Calculated properties

formula; case; theory; remark; vdW gap d_vdW between layers 1 and 2 from the bottom (atomic plane to atomic plane) [Å]; vdW gap d_vdW between layers 2 and 3 from the bottom (atomic plane to atomic plane) [Å]; vdW gap d_vdW between layers 3 and 4 from the bottom (atomic plane to atomic plane) [Å]
4-layer GaSe with AbbA BccB CaaC BccB stacking; sites lettered from the bottom, anions in capitals; rev-vdW-DF2; "not checked against measurements; sensitive to the choice of valence shells"; 3.212; 3.209; 3.211
4L GaS (stacking sequence AbbA CaaC BccB CbbC, from the bottom); sites lettered from the bottom, anions in capitals; rev-vdW-DF2; not checked against measurements; 3.128; 3.123; 3.163